Simulation summary

Task: estimate the MACE-MPA-0 (machine-learned potential) result for orthorhombic calcium zirconate(001) (5.6 Å thick film).
Answer: specific surface energy 1.03 J m-2

Q: What does HSEsol give for Ca2RhGeSn(010) (C2/m, monoclinic) (6.6 Å thick film) (remark: doubtful: it includes the strain energy of another functional's geometry)?
A: The specific surface energy is 1.14 J m-2.

Task: estimate the PBEsol result for NaBi2NbO6(010) (P2_1/c, monoclinic) (9.1 Å thick film).
Answer: specific surface energy 0.56 J m-2

Q: What does r2SCAN+D4+SOC give for BaCuBSe3(001) (C2/m, monoclinic) (14.1 Å thick film) (remark: doubtful: it includes the strain energy of another functional's geometry)?
A: The specific surface energy is 0.25 J m-2.

Q: What does PBEsol+U give for the (001) surface plane of lapieite (CuNiSbS3) (12.1 Å thick film) (remark: doubtful: it includes the strain energy of another functional's geometry)?
A: The specific surface energy is 0.31 J m-2.

Task: estimate the r²SCAN result for MgGa(010) (Cmcm, orthorhombic) (9.8 Å thick film).
Answer: specific surface energy 0.79 J m-2

Task: estimate the PBEsol result for the (11-20) surface of InAu2Sb (P-6m2) (4.3 Å film).
Answer: specific surface energy 0.68 J m-2

Task: estimate the PBEsol result for MgRuRhSi(110) (F-43m, cubic) (10.5 Å thick film).
Answer: specific surface energy 1.98 J m-2

Q: What does HSE06 give for RbCoBiCl6(11-20) (P312, trigonal) (10.0 Å thick film)?
A: The specific surface energy is 0.14 J m-2.

Q: What does r²SCAN give for the (110) surface of ScCuSnS3 (Cmc21) (10.8 Å film)?
A: The specific surface energy is 0.43 J m-2.

Task: estimate the Stillinger-Weber (force field) result for Cd2HgS2Te(010) (Imm2, orthorhombic) (12.9 Å thick film).
Answer: specific surface energy 0.86 J m-2

Task: estimate the SevenNet-0 (machine-learned potential) result for Ag2HgGeSe4(100) (I-42m, tetragonal) (14.7 Å thick film).
Answer: specific surface energy 0.26 J m-2

Task: estimate the PET-OMAD-S (machine-learned potential) result for CaSc2In3(101) (P4/mmm, tetragonal) (13.6 Å thick film).
Answer: specific surface energy 1.03 J m-2

Q: What does PET-OMAD-S (machine-learned potential) give for Au3Ag4Sn2(100) (C2/m, monoclinic) (8.9 Å thick film)?
A: The specific surface energy is 0.92 J m-2.

Task: estimate the PBEsol result for Y2N(11-20) (R-3m, rhombohedral) (8.7 Å thick film).
Answer: specific surface energy 1.42 J m-2

Q: What does LDA give for the (10-10) surface of Hf2IrAl3 (P63/mmc) (13.5 Å film) (remark: doubtful: it includes the strain energy of another functional's geometry)?
A: The specific surface energy is 2.03 J m-2.

Q: What does r²SCAN give for the (010) surface of Bi3TeSe3 (P21/m) (4.0 Å film)?
A: The specific surface energy is 0.18 J m-2.

Task: estimate the r²SCAN result for TaSi2C3(110) (Cmc2_1, orthorhombic) (14.7 Å thick film).
Answer: specific surface energy 2.49 J m-2

Task: estimate the r²SCAN result for CdBiS2Cl(110) (C2/m, monoclinic) (11.3 Å thick film).
Answer: specific surface energy 0.33 J m-2

Task: estimate the PBEsol result for Ir2NiO6(100) (P4_2/mnm, tetragonal) (6.6 Å thick film) (remark: doubtful).
Answer: specific surface energy 1.83 J m-2

Task: estimate the r2SCAN+rVV10 result for L12 Fe3Pt(311) (6.6 Å thick film) (remark: doubtful: it includes the strain energy of another functional's geometry).
Answer: specific surface energy 2.61 J m-2

Q: What does PBEsol give for MgWRh2(110) (P4/mmm, tetragonal) (10.1 Å thick film)?
A: The specific surface energy is 2.20 J m-2.

Q: What does PET-OMAD-S (machine-learned potential) give for Ba5AgZn4(110) (P4/mmm, tetragonal) (8.5 Å thick film)?
A: The specific surface energy is 0.36 J m-2.

Q: What does LDA give for ordered Cd0.75Hg0.25Te(11-20) (P3m1, trigonal) (6.9 Å thick film) (remark: doubtful: it includes the strain energy of another functional's geometry)?
A: The specific surface energy is 0.33 J m-2.

Task: estimate the N12 result for the (010) surface of CdSnHg2Se4 (Pmn21) (15.0 Å film) (remark: doubtful: it includes the strain energy of another functional's geometry).
Answer: specific surface energy 0.08 J m-2

Task: estimate the optPBE-vdW result for Zr3Al2O(001) (P4_132, cubic) (3.7 Å thick film) (remark: doubtful: it includes the strain energy of another functional's geometry).
Answer: specific surface energy 1.94 J m-2

Q: What does PBEsol give for AgPbAsS3(001) (P2_1/c, monoclinic) (7.2 Å thick film)?
A: The specific surface energy is 0.27 J m-2.

Task: estimate the r2SCAN+SOC result for SrIrIn2(001) (Cmcm, orthorhombic) (4.0 Å thick film) (remark: doubtful: it includes the strain energy of another functional's geometry).
Answer: specific surface energy 0.95 J m-2

Q: What does r²SCAN give for HfCoSi(100) (P4/nmm, tetragonal) (11.1 Å thick film)?
A: The specific surface energy is 2.63 J m-2.

Q: What does PBEsol give for ordered Mg0.4Cd0.6S(100) (I-4m2, tetragonal) (4.1 Å thick film)?
A: The specific surface energy is 0.43 J m-2.

Task: estimate the SevenNet-l3i5 (machine-learned potential) result for CsInBr3(001) (P-1, triclinic) (8.7 Å thick film).
Answer: specific surface energy 0.05 J m-2

Q: What does PBEsol give for Y6Rh5Pd(010) (Cmmm, orthorhombic) (14.4 Å thick film)?
A: The specific surface energy is 1.38 J m-2.